{"compound": "cubic Cu1 Rh1 V6", "space_group": "Pm-3, No. 200", "system": "iron dopant on a rhodium site, 1 in 4", "method": "DFT (r2SCAN)", "N(E) within ~0.4 eV of EF [states/eV per atom]": 0.968}
{"compound": "monoclinic C3 Si2 Ta1", "space_group": "Cm, No. 8", "system": "neutral tantalum monovacancy (site 1 of 2), 36-atom cell", "method": "MN15-L", "N(E) within ~0.4 eV of EF [states/eV per atom]": 0.174}
{"compound": "tetragonal Al1 Ge2 La1 Ti1", "space_group": "I-4m2, No. 119", "system": "neutral titanium-on-aluminum antisite, 25-atom cell", "method": "DFT (r2SCAN)", "N(E) within ~0.4 eV of EF [states/eV per atom]": 0.695}
{"compound": "tetragonal In1 La14 Sn1", "space_group": "P4/mmm, No. 123", "system": "neutral lanthanum monovacancy (site 5 of 5), 32-atom cell", "method": "hybrid DFT (HSE06)", "N(E) within ~0.4 eV of EF [states/eV per atom]": 1.049}
{"compound": "rhombohedral As3 La8 Se5", "space_group": "R-3m, No. 166", "system": "neutral lanthanum monovacancy (next to 2 As and 4 Se), 32-atom cell", "method": "r2SCAN+SOC", "N(E) within ~0.4 eV of EF [states/eV per atom]": 0.410}
{"compound": "orthorhombic Co2 Hf3 Zr1", "space_group": "Pmc2₁, No. 26", "system": "rhodium dopant on a cobalt site (next to 5 Hf and 2 Zr), 1 in 8", "method": "BEEF-vdW", "N(E) within ~0.4 eV of EF [states/eV per atom]": 0.804}
{"compound": "tetragonal Cu3 Ni4 Zn1", "space_group": "I4/mmm, No. 139", "system": "indium dopant on a zinc site, 1 in 4", "method": "hybrid DFT (HSE06)", "N(E) within ~0.4 eV of EF [states/eV per atom]": 0.349}
{"compound": "monoclinic Ge1 La3 N1", "space_group": "C2/m, No. 12", "method": "hybrid DFT (HSE06)", "N(E) within ~0.4 eV of EF [states/eV per atom]": 0.605}
{"compound": "tetragonal Ir1 Ru1", "space_group": "I4₁/amd, No. 141", "system": "gold dopant on an iridium site, 1 in 16", "method": "LAK", "N(E) within ~0.4 eV of EF [states/eV per atom]": 0.949}
{"compound": "cubic Al2 Ba1 La1 O6", "space_group": "Fm-3m, No. 225", "method": "DFT (PBEsol)", "N(E) within ~0.4 eV of EF [states/eV per atom]": 0.617}
{"compound": "orthorhombic Ge4 La2 Pd3 Ti1", "space_group": "C222, No. 21", "method": "hybrid DFT (HSE06)", "N(E) within ~0.4 eV of EF [states/eV per atom]": 0.357}
{"compound": "tetragonal Ba1 Nb7 O9", "space_group": "P4/mmm, No. 123", "method": "vdW-DF2", "N(E) within ~0.4 eV of EF [states/eV per atom]": 0.307}
{"compound": "trigonal Nb2 S7 Te1 W2", "space_group": "P3m1, No. 156", "system": "scandium dopant on a tungsten site (site 2 of 2), 1 in 6", "method": "r2SCAN+D3(BJ)-ATM", "N(E) within ~0.4 eV of EF [states/eV per atom]": 0.504}
{"compound": "Hf2B3", "space_group": "Cmcm", "system": "Al substituting for B (site 3 of 3), 1 in 30", "method": "DFT (PBEsol)", "N(E) within ~0.4 eV of EF [states/eV per atom]": 0.296}
{"compound": "cubic B6 Y1", "space_group": "Pm-3m, No. 221", "system": "tellurium dopant on a boron site, 1 in 24", "method": "DFT (r2SCAN)", "N(E) within ~0.4 eV of EF [states/eV per atom]": 0.148}
{"compound": "orthorhombic Al1 Hf3 N1", "space_group": "Cmcm, No. 63", "method": "hybrid DFT (HSE06)", "N(E) within ~0.4 eV of EF [states/eV per atom]": 0.373}
{"compound": "orthorhombic Al1 In1 Zn1 Zr1", "space_group": "Pmmm, No. 47", "system": "magnesium dopant on an indium site, 1 in 8", "method": "WC", "N(E) within ~0.4 eV of EF [states/eV per atom]": 0.285}
{"compound": "tetragonal Hf1 Zn3 Zr4", "space_group": "P4/mmm, No. 123", "system": "tantalum dopant on a zirconium site (next to 4 Hf, 4 Zn and 4 Zr), 1 in 16", "method": "N12", "remark": "doubtful: the cell may not be fully relaxed", "N(E) within ~0.4 eV of EF [states/eV per atom]": 0.845}
{"compound": "Y2PtNiC", "space_group": "P4/mmm", "system": "neutral Pt vacancy, 30-atom cell", "method": "hybrid DFT (HSE06)", "N(E) within ~0.4 eV of EF [states/eV per atom]": 0.399}
{"compound": "tetragonal Fe1 Ga1 Nb1 Ni1", "space_group": "I-4m2, No. 119", "system": "platinum dopant on an iron site, 1 in 8", "method": "DFT (r2SCAN)", "N(E) within ~0.4 eV of EF [states/eV per atom]": 0.695}
{"compound": "Sr2CaPd3Sb4", "space_group": "C222", "system": "In substituting for Pd (8-fold site), 1 in 9", "method": "DFT (r2SCAN)", "N(E) within ~0.4 eV of EF [states/eV per atom]": 0.360}
{"compound": "tetragonal Al2 Ba1 Ga2 Sr1", "space_group": "P4mm, No. 99", "method": "M06-SX", "N(E) within ~0.4 eV of EF [states/eV per atom]": 0.212}
{"compound": "hexagonal Cr2 N1 Rh1", "space_group": "P-6m2, No. 187", "system": "neutral rhodium monovacancy, 36-atom cell", "method": "DFT (r2SCAN)", "N(E) within ~0.4 eV of EF [states/eV per atom]": 0.928}
{"compound": "Sc2NbPt9", "space_group": "P4/mmm", "system": "Hf substituting for Sc, 1 in 4", "method": "LDA+U", "N(E) within ~0.4 eV of EF [states/eV per atom]": 0.337}
{"compound": "monoclinic Ir8 Ru3", "space_group": "C2/m, No. 12", "method": "DFT (PBEsol)", "N(E) within ~0.4 eV of EF [states/eV per atom]": 0.907}
{"compound": "monoclinic Nb1 S5 Se5 W4", "space_group": "Cm, No. 8", "method": "TM", "N(E) within ~0.4 eV of EF [states/eV per atom]": 0.253}
{"compound": "trigonal Mo1 S3 Te1 Ti1", "space_group": "P3m1, No. 156", "system": "bismuth dopant on a molybdenum site (next to 6 S), 1 in 6", "method": "rev-vdW-DF2", "N(E) within ~0.4 eV of EF [states/eV per atom]": 0.516}
{"compound": "tetragonal Ni2 Si2 Zr1", "space_group": "I4/mmm, No. 139", "system": "zinc dopant on a silicon site, 1 in 10", "method": "vdW-DF", "N(E) within ~0.4 eV of EF [states/eV per atom]": 0.642}
{"compound": "orthorhombic Ga1 Ir1 Sc1", "space_group": "Pnma, No. 62", "method": "DFT (PBEsol)", "N(E) within ~0.4 eV of EF [states/eV per atom]": 0.524, "modulus of rigidity (Hill average) [GPa]": 35.39, "Young's modulus E in the Hill approximation [GPa]": 98.23, "Hill-averaged Poisson ratio": 0.388, "vL (polycrystal) [km s⁻¹]": 4.350, "vt (polycrystal) [km s⁻¹]": 1.861}
{"compound": "TaIrCo", "space_group": "P63/mmc", "system": "Nb substituting for Ta, 25% Nb", "method": "DFT-LDA", "N(E) within ~0.4 eV of EF [states/eV per atom]": 0.674}
{"compound": "6R-TaS₂", "space_group": "R3m, No. 160", "system": "germanium dopant on a tantalum site (site 2 of 2), 1 in 8", "method": "r2SCAN+D3(BJ)", "N(E) within ~0.4 eV of EF [states/eV per atom]": 0.381}
{"compound": "orthorhombic Al3 La2 Zn5", "space_group": "C222, No. 21", "method": "DFT (r2SCAN)", "N(E) within ~0.4 eV of EF [states/eV per atom]": 0.401}